Within rev-vdW-DF2, AlFI adsorbed on Al/Ni-terminated NiAl(110) is found to have a d(Al_ads–Ni_surf), shortest of 2.42 angstrom, a shortest Al_ads–Al_surf distance of 2.73 angstrom, a d(F_ads–Al_surf), shortest of 1.96 angstrom, an aluminum–fluorine bond length in the adsorbate of 1.80 angstrom and an aluminum–iodine bond length in the adsorbate of 2.49 angstrom.

Within r2SCAN+rVV10//rev-vdW-DF2, the reaction Ta((CH3)3CN)(N(CH3)2)2* → Ta(N(CH3)2)2* + (CH3)3CN* on Si-terminated TaSi2(10-12) (remark: this method puts whole depositions too far uphill) is found to have a ΔE_rxn (species adsorbed separately) of -0.15 eV.

a shorted Hf₀.₅Zr₀.₅O₂ FeCAP (Pca21 phase, (001) orientation) with RuAl(110) on both sides (8-cation-layer film, cation-ordered, RuAl electrodes (CsCl structure) strained to the film's lattice, monodomain, sharp interfaces, polarization referenced to the cubic fluorite phase) was studied in LDA on r2SCAN+rVV10 geometries (remark: the same calculation in HSE06 missed its lab check), where its n-type Schottky barrier with polarisation pointing away from the interface equals 1.39 eV, its electron SBH at the interface on the head side of the polarization vector equals 1.27 eV, its hole injection barrier at the electrode from which the polarization points away equals 2.60 eV and its hole Schottky barrier height with polarization pointing toward the interface equals 2.73 eV.

Within PBE0-D3(BJ)/SMD//B3LYP-D4, the rupture of the silicon–silicon bond in a Si(SiH₃)₂(OH)-SiH₃ cluster representing silicon by two molecules of HF in aqueous medium (reactants plus 3 explicit H2O, preformed etchant complex conc. 1 M, associative mechanism) (remark: this method missed its lab check) is found to have a G_rel of the reactant complex (RC) at 25 °C, with the infinitely separated reactants set to zero of 28.8 kJ mol⁻¹, a free energy of TS1 with respect to the isolated reactants at 25 °C (Si–F formation with 3 H transfers) of 71.6 kJ mol⁻¹, a G(first intermediate, adduct) − G(separated reactants) at 25 °C of 67.1 kJ mol⁻¹, a Gibbs free energy of TS2 (Si–Si bond cleavage) relative to the separated reactants at 25 °C of 109.0 kJ mol⁻¹, a Gibbs energy of the 2nd intermediate with respect to the infinitely separated reactants at 25 °C (bond ruptured, new group attached to the centre) of 94.7 kJ mol⁻¹ and a G_rel of the product complex (25 °C, reference: infinitely separated reactants) of -61.2 kJ mol⁻¹.

the gas-phase dissociative ionization e⁻ + InMe(iBu) → In(iBu)⁺ + CH3 + 2 e⁻ was studied in PBE0-D3(BJ)//ωB97X-D3(BJ) (remark: not checked against measurements), where its thermochemical threshold at 0 K equals 7.85 eV.

Within PBEsol, H interstitial at the coincidence-site-lattice interface between RuAl(110) and Si-terminated 3C-SiC(111) (one impurity atom per 1.64 nm², near-coincidence match of 13:20 surface cells, in-plane rotation 16.1°, misfit accommodated by straining SiC 0.8% and -1.3%) (remark: not checked against measurements; an idealized interface, with no sites tried inside the SiC) is found to have a ΔE_seg for the preferred segregation site, vs an interstitial site in bulk RuAl (<0 = bound) of -0.71 eV.

Within ωB97M-V/SMD//B3LYP-D4, In–N bond cleavage in [In(OH)₃–NH₂]⁻ (a cluster model of InN in alkaline solution) by aqueous HF₂⁻ (3 additional explicit water molecules, 1 M etchant, pathway in which the metal first binds the incoming group) (remark: this method missed its lab check; continuum solvation is poor at so high a charge; the metal has fewer neighbors than in many solids, so may react far more easily than its film; the metal may hold too few waters; ωB97M-V's barriers on metals are below measured ones) is found to have a Δ‡G at 25 °C (greatest increase from the reactants or any preceding local minimum) of 29.5 kJ mol⁻¹ and a base-10 logarithm of the per-bond Eyring rate in s⁻¹ at 25 °C and an etchant concentration of 1 mol L⁻¹ of 7.6.

Within ωB97M-V//r2SCAN+rVV10, BuOH adsorbed on α-cristobalite SiO2(101) with 2.4 OSiMe3 and 2.4 OH per nm² (molecular adsorption, coverage 0.61 nm⁻²) (remark: not checked against measurements; one of several forms of this termination) is found to have a binding energy to the surface (negative if bound) of -0.92 eV.

An O atom (bonded to 1 In, 1 Ga and 1 Zn; 3.63 Å from the defect) at interstitial H (charge +1; as a hydroxyl; nearest metals Ga at 2.4 Å, Zn at 2.6 Å, Ga at 2.6 Å, Ga at 3.1 Å and Zn at 3.1 Å) in a-InGaZnO₄ was studied in HSE06 on r2SCAN geometries (remark: such values missed their lab check; a learned potential made the glass), where its ¹⁷O NMR quadrupolar coupling parameter C_Q equals 5.08 MHz.

Within ωB97M-V//r2SCAN+rVV10, the reaction ZrCl3* + F* + SiCl4(g) → ZrCl4* + SiFCl3(g) at a top Zr atom (originally bonded to 6 F) on β-ZrF4(100) (1.54 nm² cell) (remark: not checked against measurements; a state may be metastable) is found to have a reaction energy of the ligand uptake step of 0.30 eV.

Ta_Mo–H_ad complex in free-standing monolayer 2H-MoTe₂ was studied in r2SCAN+rVV10, where its preferred charge state when the Fermi level lies at the middle of the band gap equals 0.00 e.

The reaction Ru(EtCp)2 → C14H17Ru* + H* (by C-H scission; Ru(EtCp)2 = bis(ethylcyclopentadienyl)ruthenium) at a full inhibitor layer of (dimethylamino)trimethylsilane (bound by SiMe3(NMe2) → SiC5H14N* + ½ H2; 2.0 per nm²) on bare cobalt(0001) (A = 1.47 nm² per cell) was studied in r2SCAN+rVV10 (remark: the inhibitors move aside, over an unknown barrier), where its Bader charge of the reacting Co atom at the transition state equals 0.03 e, its Bader charge of the reacting C atom at the transition state equals -0.28 e and its Bader charge of the reacting H atom at the transition state equals -0.06 e.

bromine atom replacing tellurium in a free-standing GaTe monolayer was studied in dielectric-dependent range-separated hybrid r2SCAN, where its preferred charge state when the Fermi level lies at the middle of the band gap equals 1 e, its upper end of the range of stable charges equals 1 e and its q_min (stable charge states) equals -1 e.

A Zn atom (bonded to 4 O; 2.50 Å from the defect) at interstitial H (charge -1; as a hydroxyl; nearest metals Zn at 2.5 Å, Zn at 2.5 Å, Zn at 2.5 Å, Zn at 2.6 Å and Zn at 3.1 Å) in amorphous In-Ga-Zn oxide (In:Ga:Zn = 1:1:4) was studied in r2SCAN (remark: not checked against measurements; a learned potential made the glass; metals trap two of the electrons, and in HSE06 such forms are almost never as stable as charge +1; without the cell's charged background, about 0.2 eV higher per unit of positive charge; with the core hole its sign may differ), where its initial-state Zn 1s core-level shift (CLS) from the mean Zn binding energy in the defect-free film equals 0.66 eV and its Zn 1s BE shift (initial state only, same atom, defective minus pristine) equals 0.34 eV.

An In atom (neighbours O at 2.10, 2.13, 2.15, 2.21 and 2.38 Å; nearest metal Zn at 3.00 Å; 2.2 Å from the defect) at an O vacancy (charge +1; the missing O was bonded to 1 In and 2 Zn; nearest metals Zn at 1.7 Å, Zn at 2.2 Å, In at 2.2 Å, Zn at 2.8 Å and In at 3.2 Å) in a-In–Ga–Zn–O with cation ratio In:Ga:Zn = 1:1:2 was studied in LAK on r2SCAN geometries (remark: not checked against measurements; a learned potential made the glass; it may ionize in a larger cell; the isotropic part lacks core polarization; this form is never the stable one in HSE06), where its a_iso(¹¹⁵In) equals 591 MHz, its ¹¹⁵In hyperfine interaction along the principal axis of weakest coupling equals 569 MHz, its ¹¹⁵In hyperfine interaction along the principal axis of second-strongest coupling equals 570 MHz and its largest-magnitude principal value of the ¹¹⁵In hyperfine tensor equals 636 MHz.

Within HSE06, a Pb_{Zr} center in baddeleyite (zirconia) (lowest-energy configuration for each charge state) (remark: not checked against measurements) is found to have a (0/2−) transition level above the valence band of 3.11 eV, a dε(0/-2)/dP, referenced to the VBM of 36 meV/GPa and a pressure coefficient of the (0/-2) transition level relative to the conduction band, as depth below the CBM of -40 meV/GPa.